Simulation summary

[r2SCAN+rVV10 on rescaled rev-vdW-DF2 geometries] nitrogen incorporated at one Sc lattice site 2.6 Å beneath the ScSi(010) surface (Sc-terminated), axes c < a < b, N relaxes off the site (remark: the same calculation in rev-vdW-DF2 missed its lab check on pure metals; reference state: run without spin, though it may be magnetic; reference state: metastable, as the impurity lies lower away from the site): E_seg (vs. equivalent site 4.8 Å deep, negative when this site is preferred) = -0.32 eV
[rev-vdW-DF2] hydrogen-covered (100) face of Si0.5Ge0.5 (2×1 phase, one H bound to each dimer atom), band of the antisymmetric Hf-N stretch of N bonded to two C and Hf (mixed with the rock of CH3 bonded to N; symmetric N-C stretch of CH3 bonded to N; 2 modes per cell) at the reacting site after the step Si-H* + Hf(NMe2)4 → Si-Hf(NMe2)3* + HNMe2, slab model with a cell area of 1.2 nm² (remark: one random arrangement of the alloy; the product may have lower forms): intensity-weighted harmonic frequency ΣI_iω_i/ΣI_i = 530 cm-1
[r2SCAN with a full core hole] amorphous multicomponent oxide with In, Ga and Zn cations in a mole ratio of 3:2:1, O atom (neighbours Zn at 1.95 Å (which has 5 O), In at 2.02 Å (5 O), In at 2.34 Å (6 O); 1.89 Å from the defect) at an O vacancy (charge +2; the missing O was bonded to 3 In and 1 Ga; nearest metals In at 2.1 Å, In at 2.5 Å, In at 2.5 Å, Ga at 2.8 Å and Ga at 3.7 Å) (remark: such values missed their lab check; a learned potential made the glass): O K-edge XANES onset shift (same atom, with defect minus without) = -1.77 eV, shift in the center of gravity of the O K-edge absorption relative to the same atom without the defect = -0.53 eV
[ωB97M-V//ωB97X-D3(BJ)] gas-phase dissociation SbMe2(NHtBu)⁻ → SbMe(NHtBu)⁻ + CH3 (remark: not checked against measurements; the ion is at best metastable): fragmentation energy at 0 K = 0.83 eV
[DD-PBE0 on HSE06 geometries] 4H-SiC (space group P6_3mc, no. 186), Au substitutional on Si (Au(Si)), 4H polytype, charge -2, spin 1/2, on the hexagonal site of Si, about Cs symmetry, nucleus: Au with 4 C at 2.14 to 2.17 Å, part of the defect and with the most spin: atomic spin population (Voronoi partitioning) = 0.243 electrons
[TASK on r2SCAN+rVV10 geometries] shorted metal-ferroelectric-metal structure of Pca2_1 Hf0.5Zr0.5O2(001) with Ti-terminated TiN(111) as top and bottom electrodes, 8 cation planes thick, ordered alloy, rock-salt TiN strained to fit the film, abrupt single-domain model, polarization counted from cubic fluorite, with Al in place of the metal of the electrode's first plane at its top interface, at the bottom electrode (remark: the same calculation in r2SCAN+rVV10 missed its lab check; electrons in the film probably pin an interface's barrier; includes any change in the interface's bonding): change in electron barrier height on polarisation reversal (pointing away from the electrode minus towards it) = 0.71 eV
[HSE06 ΔSCF] SiO2 film on Si3N4, N atom (bonded to 1 B at 1.50 Å and 2 Si at 1.75 to 1.78 Å; bonded to the added B; 5.2 Å into the amorphous Si3N4 from the interface) at a Si dangling bond (backed by three N) with B in place of the Si (charge 0; 6.6 Å into the amorphous Si3N4 from the interface) in a stack (remark: atoms' shifts narrowly missed their lab check; one small model of the interface): ΔEB(N 1s) referenced to the average line position inside the a-Si3N4 layer without the defect = 0.29 eV
[DD-PBE0 on HSE06 geometries] monoclinic ZrO2, Sc substitutional on Zr paired with a Nb substitutional on Zr (Sc(Zr)–Nb(Zr)), charge -1, spin 1/2, about C1 symmetry, nucleus: O with 1 Nb at 2.04 Å and 2 Zr at 2.05 to 2.18 Å, 2.04 Å from the atom with the most spin: a_iso(¹⁷O) = 2.20 MHz, ¹⁷O dipolar hyperfine coupling T (A∥ = a_iso + 2T) = -3.16 MHz, electric quadrupole interaction constant eQV_zz/h of O-17 = -1.33 MHz, atomic spin population (Voronoi partitioning) = 0.027 electrons
[ωB97M-V/SMD//B3LYP-D4] HF2⁻-induced splitting of MoO2(OH)-OMoO2OH (MoO3 model cluster) at its Mo–O bond under aqueous conditions, explicit solvation by 2 further H2O, 1 mol dm⁻³ etchant, mechanism in which the metal first coordinates the new ligand (remark: this method missed its lab check; includes the metal's uptake of water; the metal may hold too few waters; forms with a further bridge, which can be much lower, were left out): ΔG of INT3 vs. separated reactants (bond intact, new ligand other than H2O on the metal, 25 °C) = -37.1 kJ mol⁻¹, fourth transition-state free energy with respect to infinitely separated reactants (molybdenum–oxygen bond cleavage, 25 °C) = -12.2 kJ mol⁻¹, free energy of the product complex with respect to the isolated reactants at 25 °C = -39.4 kJ mol⁻¹
[ωB97X-D3(BJ)] the transition state of the gas-phase protolysis Ti(CH3)(NH2)Cl2 + NH3 → Ti(CH3)(NH2)2Cl + HCl, singlet path: interatomic distance R(H-Cl) of the incipient bond = 1.48 Å, H–Cl Mayer bond order (forming bond) = 0.66
[transition-state theory with Eckart tunneling on ωB97M-V//ωB97X-D3(BJ)] the gas-phase insertion Ti(CH3)2Cp2 + SiCl2 → Ti(SiCl2CH3)(CH3)Cp2 (remark: this method missed its lab check on rates; overstated, as the saddle lies below the reactants; may be far slower at low pressure): decadic logarithm of the fraction of reactive collisions in the infinite-pressure limit at 100 °C = -4.2, decadic logarithm of the fraction of reactive collisions in the infinite-pressure limit at 200 °C = -4.6, decadic logarithm of the fraction of reactive collisions in the infinite-pressure limit at 300 °C = -4.8, decadic logarithm of the fraction of reactive collisions in the infinite-pressure limit at 400 °C = -5.0
[DD-r2SCAN] CuAu-I ordered InGaAs2 (space group P-4m2), Te on As's site next to a vacancy of In, an ordered alloy, in its lowest form at each charge (remark: the spin is unsure; not checked against measurements): Ω_rel at q = 0 = -11.3 Å³, biaxial strain coefficient of the formation energy, (001) plane, tensile strain positive, charge state q = 0 = 125 meV/%, min. dE_f/dε over orientations (uniaxial stress ∥ [100], tetragonal cell, tensile ε > 0, q = 0) = 53 meV/%, max ∂E_form/∂ε for uniaxial stress along tetragonal [100], tension positive, maximum taken over orientations, charge state q = 0 = 70 meV/%
[r2SCAN+rVV10//rev-vdW-DF2] reaction Rh(cod)(Cp)* → Rh(Cp)* + cod* on Rh(111) precovered with 5.1 H per nm², 1.57 nm² cell, cod: 1,5-cyclooctadiene (remark: the same calculation in rev-vdW-DF2 missed its lab check on clean surfaces' barriers; any barrier to entering the layer is left out; DFT didn't follow the whole path; the slab's lower magnetic state isn't used): apparent activation barrier, referenced to the gas-phase reactant = -0.18 eV
[HSE06 on r2SCAN geometries] amorphous InGaO_x (In/Ga = 1/1), O atom (bonded to 1 In and 3 Ga; 3.38 Å from the defect) at an O vacancy holding two H (charge 0; as two H on metals; the missing O was bonded to 3 In and 1 Ga; nearest metals In at 1.9 Å, In at 2.1 Å, Ga at 2.4 Å, In at 2.5 Å and In at 3.9 Å) (remark: such values missed their lab check; a learned potential made the glass): C_Q(¹⁷O) = 3.61 MHz
[PBEsol on r2SCAN+rVV10 geometries] zero-bias (short-circuit) FE-HfO2(001) (Pca2_1) capacitor with two LaO-terminated LaNiO3(001) contacts, 8 cation layers thick, cubic perovskite LaNiO3 electrodes strained to the film, abrupt single-domain model, P relative to cubic fluorite (remark: the same calculation in r2SCAN+rVV10 missed its lab check; the electrode is strained by up to 6.6%; an electrode reconstructed; includes any change in the interface's bonding): change in electron barrier height on polarisation reversal (pointing away from the electrode minus towards it) = 0.32 eV
[dielectric-dependent r2SCAN hybrid on r2SCAN geometries] GaP (space group F-43m, no. 216), Si substituting for Ga at the Ga core of a 30° Shockley partial, Burgers vector 1/6⟨112⟩, line along ⟨110⟩, glide plane (111), core structure: glide set, with its core atoms paired along the line, one defect per 15.4 Å of line (remark: the same calculation in r2SCAN missed its lab check in Si; includes the potential of a charged line, which depends on the cell): binding energy to the dislocation in charge state +1 (positive = attractive) = 0.71 eV
[PBEsol + Landauer transport] Ta-for-Ti substitution at the (113) twin boundary of C54-TiSi2, 2.79 solute atoms per nm², with a the shortest axis and c the longest (remark: the same calculation in r2SCAN missed its lab check on pure metals' clean boundaries; the solute hardly binds there; the solute's site lies off the boundary plane; may not be converged): impurity-induced excess boundary resistance (resistance × area) = 0.25 fΩ m², area-specific resistance = 1.91 fΩ m², 1 − T̄ (T̄ = mean electron transmission probability) = 53.4 %, Landauer conductance per unit cross-sectional area = 0.2797 ×10¹⁵ S/m²
[HSE06] O-site F in amorphous In-Ga mixed oxide ([In]:[Ga] = 1:2), mean value over the sites (remark: a learned potential made the glass; not checked against measurements): Fermi level, counted upwards from the conduction band minimum, at which the ion takes two electrons and parts into a neutral O vacancy and a distant ion (charge +1) = 0.43 eV
[r2SCAN-D4//ωB97X-D3(BJ)] the gas-phase ligand exchange RuF5 + SiH2I2 → RuF4I + SiH2FI (remark: not checked against measurements; DFT didn't confirm the whole path): transition-state enthalpy at 298 K relative to the separated reactants, quartet path, step 3 of 3 = -4.1 kJ mol⁻¹
[LAK on r2SCAN geometries] Mo-doped In2O3 (Ia-3, 9.5×10²⁰ cm⁻³, 3.12% of In sites substituted), dopants: neutral and periodic, site neighbors: 6 O, lattice: undoped r2SCAN, site symmetry: -3, SOC: off (remark: not checked against measurements; another form is close in energy, and other methods may prefer it; dopant states pin the Fermi level, so the carrier count is an estimate): average majority-spin Mo d-level energy in the conduction band above the valence-band edge = 2.27 eV, minimum energy of the spin-majority Mo d level in the CB, measured from the valence band maximum = 2.14 eV, E_top(majority-spin Mo d, CB) − E_VBM = 2.33 eV, fractional occupation of the majority-spin Mo d level in the CB = 98 %, share on Mo of the majority-spin Mo d level in the conduction band = 78 %
[RPBE//r2SCAN+rVV10] hydroxylated α-cristobalite SiO2(101) with 4.9 single silanols per nm², reaction O-Mn(EtCp)* + H2O + H2O → O-Mn(OH)* + EtCpH + H2O (co-reactant's ligand exchange; following O-H* + Mn(EtCp)2 → O-Mn(EtCp)* + EtCpH; the grafted Mn is bonded to one O and one OH of the surface), 1.63 nm² simulation cell (remark: not checked against measurements): joint adsorption energy of the two molecules in the pre-reaction state, bound if negative = -0.72 eV, ΔE_rxn from the separated reactants to the separated products = -0.24 eV, energy of reaction from isolated reactants to adsorbed products, before any product desorbs = -0.61 eV, energy cost of releasing both volatile products from the surface into the gas phase = 0.37 eV
[DD-PBE0 on HSE06 geometries] ZrHfO4 (space group Pc, no. 7), N substitutional on O paired with a Ga substitutional on Hf (N(O)–Ga(Hf)), polar orthorhombic phase, Hf and Zr in alternate (001) planes, charge +3, spin 1/2, on the O site with 1 Hf and 2 Zr at a mean 2.11 Å, about C1 symmetry, nucleus: N with 2 O at 1.30 to 1.35 Å and 1 Ga at 1.93 Å, part of the defect and with the most spin: ¹⁴N isotropic hyperfine coupling constant = 41.2 MHz, nitrogen-14 anisotropic hyperfine parameter (A∥ − a)/2 = 32.2 MHz, ¹⁴N nuclear quadrupole coupling constant = 4.60 MHz, atomic spin population (Voronoi partitioning) = 0.528 electrons
[rev-vdW-DF2] bare (100) surface of TiC, ordered monolayer of the thiol C8H18S (R-SH → RS* + ½ H2, R = octyl) (remark: not checked against measurements; a small difference, which magnifies errors): ΔE_rxn per additional molecule for a coverage change from 3.57 to 4.29 nm⁻² (exothermic if negative) = -0.2 eV, ΔE_rxn per additional molecule for a coverage change from 4.29 to 5.36 nm⁻² (exothermic if negative) = -1.2 eV
[r2SCAN with HSE06 band edges] ZnSe, Mn substitutional on Zn (Mn(Zn)), dopant-favourable growth limit, (Δμ_Mn, Δμ_Zn) = (-1.87, -1.55) eV with respect to the elements (remark: not checked against measurements): formation energy E_f of the defect with charge 0 for a Fermi level at the top of the valence band = 0.11 eV, formation energy (EF = Eg/2) = 0.11 eV